Calculated properties

Crystal  Space group  System  Functional  Remark  Result
tetragonal ordered Pb$_3$Si$_{0.5}$Ge$_{0.5}$O  P4/mmm  -  HSE  doubtful  DOS near E$_F$ (about ±0.2 eV) 0.155 states/eV per atom
monoclinic Ta$_2$Co$_7$  C2/m  cell parameters taken from Hf$_2$Co$_7$  r²SCAN+rVV10  -  DOS near E$_F$ (about ±0.2 eV) 0.948 states/eV per atom; spin polarization around the Fermi energy -44.10 %; maximum atom-resolved spin moment 1.810 μB
monoclinic Sc$_2$CuC$_2$  C2/m  -3% [001] uniaxial strain  TASK  -  DOS near E$_F$ (about ±0.2 eV) 0.250 states/eV per atom
cubic Ni$_2$CoSn  F$\bar{4}$3m  -  MGGAC  -  DOS near E$_F$ (about ±0.2 eV) 0.698 states/eV per atom; mean Fermi velocity ⟨v$_F$⟩ 4.880 10⁵ m/s; spin polarization around the Fermi energy -43.26 %; maximum atom-resolved spin moment 1.707 μB
tetragonal TiCr$_5$Ga$_2$  P$\bar{4}$m2  +1.5% [100] uniaxial strain  HSE  -  DOS near E$_F$ (about ±0.2 eV) 0.358 states/eV per atom
1T-PdSe$_2$  -  -1% [1$\bar{1}$00] uniaxial strain  WC  -  DOS near E$_F$ (about ±0.2 eV) 0.421 states/eV per atom; mean Fermi velocity ⟨v$_F$⟩ 5.781 10⁵ m/s; energy difference ΔE with respect to the unstrained lattice 0.560 meV per atom; σ (uniaxial, tension positive) -0.874 GPa
B5N2P2Sb  R3m  -  mBEEF  doubtful  DOS near E$_F$ (about ±0.2 eV) 0.134 states/eV per atom
rhombohedral Sc$_4$RhCu$_2$Sn  R$\bar{3}$m  -  r²SCAN  -  DOS near E$_F$ (about ±0.2 eV) 0.675 states/eV per atom
Ta5Ti3  P4/mmm  -  r²SCAN-L  -  DOS near E$_F$ (about ±0.2 eV) 1.902 states/eV per atom
Pd2CoNi4  Imm2  -  GAM  -  DOS near E$_F$ (about ±0.2 eV) 1.429 states/eV per atom; spin polarization around the Fermi energy -82.46 %; maximum atom-resolved spin moment 2.012 μB
trigonal Re$_3$S$_5$Se  P3m1  -  TM  -  DOS near E$_F$ (about ±0.2 eV) 0.947 states/eV per atom
hexagonal BaHgPb  P6$_3$/mmc  -  PBEsol+D3(BJ)  -  DOS near E$_F$ (about ±0.2 eV) 0.194 states/eV per atom